Calculated properties

Task: estimate the r²SCAN+U result for LiMo<sub>2</sub>O<sub>3</sub>(OH) [Cm].
Answer: E<sub>form</sub> -1.79 eV per atom

Task: estimate the r²SCAN+rVV10 result for CsGaSb3As [Pnma, #62] (temperature: 300).
Answer: r2SCAN Boltzmann-transport lattice thermal conductivity κ<sub>l</sub> along the best-conducting direction at room temperature 3.76 W/m·K, lattice contribution to the thermal conductivity at room temperature (directional average, single isotope per element, r2SCAN + BTE) 1.87 W/m·K, Γ<sub>4ph</sub>/Γ<sub>total</sub> of heat-carrying phonons at room temperature (r2SCAN, BTE) 12.9 %, Λ<sub>50</sub> at room temperature (phonon BTE, r2SCAN) 17.4 nm, κ<sub>lat</sub> along the a axis at room temperature from the phonon Boltzmann equation in r2SCAN 0.89 W/m·K and κ<sub>L</sub> along b at room temperature (r2SCAN, phonon BTE) 3.76 W/m·K